Computed values

r²SCAN predicts that an O atom (of a hydroxyl; neighbours Zn at 2.00 Å (which has 4 O), Zn at 2.01 Å (4 O), Zn at 2.07 Å (5 O); H at 0.968 Å; 0.97 Å from the defect) at an O vacancy holding two H (charge +2; as one H on metal and a hydroxyl; the missing O was bonded to 3 In and 1 Zn; nearest metals Zn at 1.7 Å, In at 2.0 Å, In at 2.6 Å, In at 3.0 Å and In at 3.6 Å) in amorphous In-Zn-O with In:Zn = 1:3 (remark: not checked against measurements; a learned potential made the glass; without the cell's charged background, about 0.2 eV higher per unit of positive charge; with the core hole its sign may differ) has an initial-state O 1s core-level shift (CLS) from the mean O binding energy in the defect-free film of 1.19 eV and an initial-state O 1s core-level shift (CLS) from the same atom's binding energy in the pristine structure of 1.44 eV.
r²SCAN gives an O atom (bonded to 1 Ga and 3 Zn; 3.01 Å from the defect) at an O vacancy with one H 2.1 Å away (charge -1; as H on metal; the missing O was bonded to 1 In, 1 Ga and 1 Zn; the metals nearest to the vacant site are Zn at 1.5 Å, Ga at 1.6 Å, In at 2.4 Å, Ga at 3.1 Å and Zn at 3.3 Å) in In-Ga-Zn oxide (amorphous, 1:3:2 metal atomic ratio) (remark: not checked against measurements; a learned potential made the glass; the structure isn't a minimum in HSE06; metals trap two of the electrons, and in HSE06 such forms are almost never as stable as charge +1; without the cell's charged background, about 0.2 eV higher per unit of positive charge; with the core hole its sign may differ) an initial-state O 1s core-level shift (CLS) from the mean O binding energy in the defect-free film of 0.00 eV and an initial-state O 1s core-level shift (CLS) from the same atom's binding energy in the pristine structure of -0.14 eV.
r²SCAN gives an O atom (bonded to 1 Ga and 2 Zn; 2.75 Å from the defect) at interstitial H (charge -1; as H on metal; nearest metals Zn at 1.7 Å, Zn at 1.8 Å, Zn at 2.7 Å, Zn at 3.0 Å and Zn at 3.3 Å) in amorphous Ga-Zn-O with Ga:Zn = 1:2 (remark: not checked against measurements; a learned potential made the glass; usually not the lowest form at this charge; includes a lasting rearrangement of the glass; without the cell's charged background, about 0.2 eV higher per unit of positive charge; with the core hole its sign may differ) an initial-state O 1s core-level shift (CLS) from the mean O binding energy in the defect-free film of -0.47 eV and an initial-state O 1s core-level shift (CLS) from the same atom's binding energy in the pristine structure of -0.07 eV.
r²SCAN gives an O atom (bonded to 3 In and 1 Ga; 2.75 Å from the defect) at interstitial H (charge +1; as a hydroxyl; nearest metals In at 2.6 Å, Ga at 2.6 Å, Ga at 2.7 Å, In at 2.9 Å and In at 2.9 Å) in amorphous In-Ga-O with In:Ga = 3:1 (remark: not checked against measurements; a learned potential made the glass; without the cell's charged background, about 0.2 eV higher per unit of positive charge; with the core hole its sign may differ) an initial-state O 1s core-level shift (CLS) from the mean O binding energy in the defect-free film of -0.47 eV and an initial-state O 1s core-level shift (CLS) from the same atom's binding energy in the pristine structure of 0.08 eV.
r²SCAN gives an O atom (bonded to 3 Ga; 2.68 Å from the defect) at an O vacancy holding one H (charge +1; as H on metal; the missing O was bonded to 2 Ga and 1 Zn; nearest metals Zn at 1.7 Å, Ga at 1.8 Å, Ga at 3.1 Å, Ga at 3.3 Å and Ga at 3.3 Å) in amorphous Ga-Zn-O with Ga:Zn = 2:1 (remark: not checked against measurements; a learned potential made the glass; without the cell's charged background, about 0.2 eV higher per unit of positive charge; with the core hole its sign may differ) an initial-state O 1s core-level shift (CLS) from the mean O binding energy in the defect-free film of 0.45 eV and an initial-state O 1s core-level shift (CLS) from the same atom's binding energy in the pristine structure of 0.02 eV.
r²SCAN gives an O atom (bonded to 2 In and 2 Zn; 3.26 Å from the defect) at an O vacancy (charge 0; the missing O was bonded to 1 In and 2 Zn; nearest metals In at 1.3 Å, Zn at 1.7 Å, Zn at 2.7 Å, Zn at 2.8 Å and Zn at 3.2 Å) in In-Ga-Zn oxide (amorphous, 5:1:6 metal atomic ratio) (remark: not checked against measurements; a learned potential made the glass; includes a lasting rearrangement of the glass; with the core hole its sign may differ) an initial-state O 1s core-level shift (CLS) from the mean O binding energy in the defect-free film of -0.07 eV and an initial-state O 1s core-level shift (CLS) from the same atom's binding energy in the pristine structure of -0.11 eV.
r²SCAN predicts that an O atom (bonded to 1 Ga and 2 Zn; 2.30 Å from the defect) at interstitial H (charge -1; as H on metal; nearest metals Zn at 1.6 Å, Zn at 1.7 Å, Zn at 3.1 Å, Zn at 3.5 Å and Ga at 3.5 Å) in amorphous Ga-Zn oxide (Ga:Zn = 1:5) (remark: not checked against measurements; a learned potential made the glass; usually not the lowest form at this charge; includes a lasting rearrangement of the glass; without the cell's charged background, about 0.2 eV higher per unit of positive charge; with the core hole its sign may differ) has an initial-state O 1s core-level shift (CLS) from the mean O binding energy in the defect-free film of -0.48 eV and an initial-state O 1s core-level shift (CLS) from the same atom's binding energy in the pristine structure of -0.23 eV.
r²SCAN predicts that an O atom (bonded to 4 In; 3.62 Å from the defect) at an O vacancy holding one H (charge +1; as H on metal; the missing O was bonded to 1 In and 2 Zn; nearest metals Zn at 1.8 Å, In at 2.0 Å, Zn at 2.6 Å, Zn at 3.4 Å and Zn at 3.4 Å) in In-Ga-Zn oxide (amorphous, 2:1:3 metal atomic ratio) (remark: not checked against measurements; a learned potential made the glass; without the cell's charged background, about 0.2 eV higher per unit of positive charge; with the core hole its sign may differ) has an initial-state O 1s core-level shift (CLS) from the mean O binding energy in the defect-free film of -0.19 eV and an initial-state O 1s core-level shift (CLS) from the same atom's binding energy in the pristine structure of 0.05 eV.
r²SCAN predicts that an O atom (neighbours Ga at 1.95 Å (which has 3 O), Ga at 2.00 Å (5 O), In at 2.10 Å (3 O), In at 2.58 Å (5 O); 2.59 Å from the defect) at an O vacancy holding one H (charge -1; as H on metal; the missing O was bonded to 1 In and 2 Ga; nearest metals In at 1.8 Å, Ga at 2.0 Å, Ga at 2.2 Å, Ga at 3.3 Å and Ga at 3.5 Å) in amorphous In-Ga-O with In:Ga = 1:5 (remark: not checked against measurements; a learned potential made the glass; metals trap two of the electrons, and in HSE06 such forms are almost never as stable as charge +1; without the cell's charged background, about 0.2 eV higher per unit of positive charge; with the core hole its sign may differ) has an initial-state O 1s core-level shift (CLS) from the mean O binding energy in the defect-free film of 0.06 eV and an initial-state O 1s core-level shift (CLS) from the same atom's binding energy in the pristine structure of 0.28 eV.
r²SCAN predicts that an O atom (bonded to 3 In; 3.60 Å from the defect) at an O vacancy (charge 0; the missing O was bonded to 3 In and 1 Zn; nearest metals Zn at 1.6 Å, In at 2.0 Å, In at 2.0 Å, In at 2.9 Å and In at 3.1 Å) in amorphous In-Zn-O with In:Zn = 1:1 (remark: not checked against measurements; a learned potential made the glass; with the core hole its sign may differ) has an initial-state O 1s core-level shift (CLS) from the mean O binding energy in the defect-free film of -0.23 eV and an initial-state O 1s core-level shift (CLS) from the same atom's binding energy in the pristine structure of 0.01 eV.
r²SCAN predicts that an O atom (bonded to 3 Ga; 2.03 Å from the defect) at interstitial H (charge -1; as a hydroxyl; nearest metals In at 2.6 Å, In at 2.6 Å, Ga at 2.7 Å, In at 2.7 Å and Ga at 3.0 Å) in In-Ga-Zn oxide (amorphous, 3:2:1 metal atomic ratio) (remark: not checked against measurements; a learned potential made the glass; it may ionize in a larger cell; metals trap two of the electrons, and in HSE06 such forms are almost never as stable as charge +1; without the cell's charged background, about 0.2 eV higher per unit of positive charge; with the core hole its sign may differ) has an initial-state O 1s core-level shift (CLS) from the mean O binding energy in the defect-free film of 0.31 eV and an initial-state O 1s core-level shift (CLS) from the same atom's binding energy in the pristine structure of -0.01 eV.
r²SCAN gives an O atom (bonded to 3 Ga; 3.02 Å from the defect) at interstitial H (charge -1; as a hydroxyl; nearest metals Ga at 2.3 Å, Zn at 2.6 Å, Ga at 2.6 Å, In at 2.8 Å and Zn at 2.9 Å) in In-Ga-Zn oxide (amorphous, 1:4:1 metal atomic ratio) (remark: not checked against measurements; a learned potential made the glass; metals trap two of the electrons, and in HSE06 such forms are almost never as stable as charge +1; includes a lasting rearrangement of the glass; without the cell's charged background, about 0.2 eV higher per unit of positive charge; with the core hole its sign may differ) an initial-state O 1s core-level shift (CLS) from the mean O binding energy in the defect-free film of 0.59 eV and an initial-state O 1s core-level shift (CLS) from the same atom's binding energy in the pristine structure of -0.04 eV.
r²SCAN predicts that an O atom (bonded to 4 In; 3.49 Å from the defect) at an O vacancy with one H 2.1 Å away (charge -1; as H on metal; the missing O was bonded to 3 In; the metals nearest to the vacant site are In at 1.7 Å, In at 1.8 Å, In at 2.2 Å, In at 3.6 Å and In at 3.9 Å) in amorphous In-Zn-O with In:Zn = 5:1 (remark: not checked against measurements; a learned potential made the glass; the structure isn't a minimum in HSE06; metals trap two of the electrons, and in HSE06 such forms are almost never as stable as charge +1; without the cell's charged background, about 0.2 eV higher per unit of positive charge; with the core hole its sign may differ) has an initial-state O 1s core-level shift (CLS) from the mean O binding energy in the defect-free film of 0.10 eV and an initial-state O 1s core-level shift (CLS) from the same atom's binding energy in the pristine structure of -0.16 eV.
r²SCAN predicts that an O atom (bonded to 3 In and 1 Zn; 2.78 Å from the defect) at an O vacancy (charge +2; the missing O was bonded to 2 In, 1 Ga and 1 Zn; nearest metals In at 2.3 Å, In at 2.6 Å, Zn at 2.7 Å, Ga at 2.7 Å and In at 3.4 Å) in In-Ga-Zn oxide (amorphous, 2:3:1 metal atomic ratio) (remark: not checked against measurements; a learned potential made the glass; without the cell's charged background, about 0.2 eV higher per unit of positive charge; with the core hole its sign may differ) has an initial-state O 1s core-level shift (CLS) from the mean O binding energy in the defect-free film of 0.28 eV and an initial-state O 1s core-level shift (CLS) from the same atom's binding energy in the pristine structure of 0.18 eV.
r²SCAN gives an O atom (bonded to 1 In, 1 Ga and 2 Zn; 3.74 Å from the defect) at an O vacancy with one H 2.7 Å away (charge -1; as H on metal; the missing O was bonded to 1 Ga and 2 Zn; the metals nearest to the vacant site are Ga at 1.4 Å, Zn at 1.8 Å, Ga at 2.9 Å, Zn at 3.4 Å and Ga at 3.7 Å) in underdense amorphous InGaZnO4 of density 5.53 g/cm³ (remark: not checked against measurements; a learned potential made the glass; metals trap two of the electrons, and in HSE06 such forms are almost never as stable as charge +1; without the cell's charged background, about 0.2 eV higher per unit of positive charge; with the core hole its sign may differ) an initial-state O 1s core-level shift (CLS) from the mean O binding energy in the defect-free film of -0.01 eV and an initial-state O 1s core-level shift (CLS) from the same atom's binding energy in the pristine structure of -0.02 eV.
r²SCAN gives an O atom (bonded to 1 In and 3 Ga; 3.06 Å from the defect) at an O vacancy holding one H (charge +1; as H on metal; the missing O was bonded to 2 In and 1 Ga; nearest metals Ga at 1.7 Å, In at 2.1 Å, In at 2.3 Å, Ga at 3.4 Å and Ga at 3.5 Å) in amorphous In-Ga-O with In:Ga = 1:2 (remark: not checked against measurements; a learned potential made the glass; without the cell's charged background, about 0.2 eV higher per unit of positive charge; with the core hole its sign may differ) an initial-state O 1s core-level shift (CLS) from the mean O binding energy in the defect-free film of 0.47 eV and an initial-state O 1s core-level shift (CLS) from the same atom's binding energy in the pristine structure of 0.21 eV.